Computed values

[HSE06 ΔSCF on r2SCAN+rVV10 geometries] bare Cu2O(111), surface Cu atom (bonded to H and O, and to Si of the adsorbate; 0.6 Å below the adsorbate-free surface's top heavy atom) beside reacted SiH4 (split into SiH3 (on Cu and O) and H (on Cu)), coverage 0.81 per nm² (remark: its lab check passed, but had no case like this; another termination may be more stable; the surface is metastable, as it has a lower form; includes a rearrangement of the slab; other products may be lower; less sure for a transition metal in a compound): core-level Cu 2p3/2 binding-energy shift (relative to the substrate's own line) = 0.75 eV